formula, symmetry, system, observed, method, remark, result
Li3Rh4As, R-3m, -, -, r²SCAN, -, intrinsic resistivity at 300 K 14.1 μΩ-cm
Ba2LaHg2Zn, P4/mmm, -, -, r²SCAN, -, atomic volume 33.0 Å^3/atom
Tl₂Au₄S₃, Pmmn, temperature: 300, -, Boltzmann equation in the hybrid HSE06, -, HSE06 average phonon linewidth-to-frequency ratio at room temperature 8.9 %
monoclinic SrBiO₃, -, "wavelength: 580, thickness: 600, diameter: 10, bias: 0.5, gap: HSE06, bands: semilocal, shift: -0.07", -, "a photodiode's simulation (drift-diffusion from r²SCAN and HSE06, with an input set by hand)", with an input set by hand, PD bandwidth 10.61 GHz; photodiode quantum efficiency (QE) at 580 nm 100 %; bandwidth-efficiency product (BEP) 10.60 GHz; photocurrent density at saturation 2261.8 A/cm²
MgCd₂P₂, P3m1, -, -, r²SCAN+rVV10, -, theoretical density 4.72 g cm⁻³; cohesive energy Ec 2.58 eV/atom
Ca5Sm2Rh, P21/m, -, -, GGA-PBEsol, -, ΔHf -0.15 eV/atom
CaGe3Se4, Cc, -, -, B3LYP, -, atomic volume 28.1 Å^3/atom
Na₂CaTi₃W₃FeCo₅As₉, P31m, -, -, r²SCAN, -, bulk modulus B0 102 GPa
PmPd4Hg, F-43m, -, -, r²SCAN, -, ΔHf -0.67 eV/atom
LaTaO₄ (lanthanum orthotantalate), P2/c, -, -, "r²SCAN, of the electrons alone, at long wavelengths", -, birefringence 0.115; optical index n 2.083
BiMgCdAlTe₂, Imm2, -, -, G₀W₀@r²SCAN, -, G₀W₀ valence-band complexity factor 3.4; minimum directional hole effective mass (G₀W₀) 0.20 mₑ; G0W0 hole effective mass along the heaviest direction 3.44 mₑ; assured p-type complexity factor calculated with G0W0 1.5; assured hole density-of-states effective mass (G0W0) 0.39 mₑ
CuSbTe2, Pnma, "temperature: 600, bands: hse06, carriers: holes, doping: 19", -, phonons at Γ and the response to a field (r²SCAN+rVV10), -, static dielectric constant used in AMSET 37.6; effective polar optical phonon energy 12 meV
La2Ti5O13, C2, -, -, r²SCAN, -, ΔHf -3.41 eV/atom
HgSO₄ (mercury(II) sulfate), Pmn2₁, -, -, r²SCAN+rVV10, -, bulk modulus B0 79 GPa
KCdP₃, P2₁2₁2₁, (101) facet, -, r²SCAN, -, surface energy per unit area 0.34 J m-2
Na₅Ca₂LaN₂, R-3m, -, -, vdW-DF-cx, -, atomic volume 29.2 Å^3/atom
Ba₄MgSb₃O₁₂, Im-3m, -, -, r²SCAN, -, ΔHf -2.43 eV/atom
AgCuSc2Te4, P3m1, "temperature: 900, bands: hse06, carriers: electrons, doping: 19", -, strained cells' stresses (r²SCAN), -, longitudinal (P-wave) modulus fed into AMSET 82 GPa
CuRhO₂, P6₃/mmc, -, -, r²SCAN+U, -, relative weight of four-phonon processes in the scattering of heat-conducting phonons at room temperature (r2SCAN+U Boltzmann transport) 12.7 %
BaYAlTiO₆, Cm, -, -, r²SCAN, -, electronic part of the relative permittivity at the r²SCAN level 4.85
CaSn4Te5, P4/mmm, (112) surface, -, r²SCAN+rVV10, -, surface energy per unit area 0.56 J m-2
TiGe₇O₁₆, Cmmm, temperature: 300, -, Boltzmann equation in r²SCAN, -, "average lattice thermal conductivity at room temperature (r2SCAN) 26.6 W m⁻¹ K⁻¹; lattice thermal conductivity along the least conductive direction at room temperature (BTE, r2SCAN) 24.70 W m⁻¹ K⁻¹; lattice thermal conductivity anisotropy ratio κ_max/κ_min at room temperature (BTE, r2SCAN) 1.22; mean ratio of phonon line width to phonon frequency at room temperature (DFT-BTE, r2SCAN) 1.15 %"
BN (boron nitride), P6₃/mmc, -, "band gap = 6.4 eV (hexagonal, approximate)", HSE, -, calculated band gap 5.62 eV
Tb₃Al, P6₃/mmc, -, -, r²SCAN, 4f moments left out, magnetic moment 0.00 μB per atom